single Sc atom on freestanding graphene with a divacancy reconstructed into three pentagons and three heptagons, at the transition state for crossing the sheet | r²SCAN+rVV10 (remark: the spin state depends on the k-mesh) | Hirshfeld magnetic moment of Sc 0.01 Bohr magnetons | N↑ − N↓ 0.03 Bohr magnetons